COS adsorbed on silanol-terminated α-quartz SiO2(0001), 9.7 geminal Si–OH nm⁻², coverage 0.70 × 10¹⁴ cm⁻², molecular state; HSE06-D3//r2SCAN+rVV10 (remark: the same calculation in r2SCAN+rVV10 missed its lab check); electronic adsorption energy ΔE_ads, exothermic negative -0.23 eV